DFT results

Ni2Cu4Al (space group R3m) / DFT-PBEsol / magnetic moment per atom: 0.04 μB per atom
Rb2YBiS4 (space group P2/m) / hybrid DFT (HSE06) / theoretical band gap Eg: 2.74 eV
GdTlS2 (space group R-3m) / DFT-PBEsol / c44: 30.11 GPa / max. atomic spin moment ms: 6.772 μ_B / Poisson's ratio νH in the Hill approximation: 0.265 / vL (polycrystal): 3.537 km/s / transverse elastic wave velocity in the polycrystal: 2.000 km/s / elastic Debye temperature θD: 224.9 K
NiAg2CuIn2 (space group P3m1), under biaxial strain of -4.5% in the (0001) plane, other dimensions fixed / MACE-MPA-0 (machine-learned potential) / E_strain: 58.23 meV/atom / mean in-plane stress (negative in compression): -14.09 GPa
Al2SSe2 (space group I41md), [110] axis strained uniaxially by -2.4% / MGGAC / reciprocal of the direction-averaged inverse hole effective mass: 0.754 m_0
C4O2Se4 (space group P21/c), at 3 GPa / DD-RSH-CAM+SOC / theoretical minimum direct band gap: 4.058 eV
Sc3AlGaN5 (space group Imm2) / rMS-RPBEl / reciprocal of the direction-averaged inverse hole effective mass: 0.423 m_0
HfTa3Nb2Ru6 (space group P4mm) / SevenNet-l3i5 (machine-learned potential) / E_f: -0.34 eV per atom
PbTiH4 (space group R-3m) / hybrid DFT (HSE06) / density of states N(E) averaged over approximately EF ± 0.2 eV: 0.215 states/eV per atom
LaCr2AlO6 (space group R3) / HSEsol (remark: not the ground state) / lowest Γ-point phonon frequency excluding acoustic modes (imaginary reported as negative): 119.9 1/cm
MnCo5Ga2 (space group I4/mmm) / PET-OMat-S (machine-learned potential) / c44: 114.7 GPa / Poisson's ratio νH in the Hill approximation: 0.302 / vL (polycrystal): 5.467 km/s / transverse elastic wave velocity in the polycrystal: 2.909 km/s / elastic Debye temperature θD: 425.7 K
SiNH6F (space group R3m) / HSE06+D3 / theoretical minimum direct band gap: 6.641 eV / median optical transition energy: 12.06 eV
BaAs (space group P-6m2) / DFT (r2SCAN) / electron band mass: 0.20 m_0
Ba2Ag4Sn3P (space group P-4m2), +4.5% shear deformation between [110] and [001] / TPSS / density of states N(E) averaged over approximately EF ± 0.2 eV: 0.460 states/eV per atom
Al2SSeTe (space group Cm), on the lattice of Ga2SSeTe / hybrid DFT (HSE06) / bulk elastic modulus: 28 GPa
Ag2CuPO4 (space group P1) / DFT (r2SCAN) / E_f: -1.29 eV per atom